First-principles data

HSE06 run on B4 zinc monoxide, As_Zn defect, charge +2, spin 1/2, about C3v symmetry, nucleus: Zn with 4 O at 1.93 to 2.09 Å, 3.33 Å from the atom with the most spin, mean of 6 alike (remark: this charge is never the stable one) finished: zinc-67 nuclear quadrupole coupling constant (NQCC) = 23.8 MHz, asymmetry parameter of the electric-field-gradient (EFG) tensor = 0.19, spin-up minus spin-down electron count in the atom's Voronoi cell = 0.008 electrons, s-orbital spin population in the atom's PAW sphere = 0.002 electrons, p contribution to the site's PAW-sphere spin magnetisation = 0.002 electrons, atomic d spin population ρ_d (PAW sphere) = 0.002 electrons